We ran DFT-LDA on the (101) surface of InGaTe2 (I4/mcm) (10.4 Å film) (remark: doubtful: it includes the strain energy of another functional's geometry) and found that its surface energy is 0.52 J/m².
We ran optB88-vdW on Ta substituting for Pt (Ta(Pt)) in fluorite-type PtIn2 (1 in 8) (remark: doubtful: it includes the strain energy of another functional's geometry) and found that its substitution energy is 3.72 eV.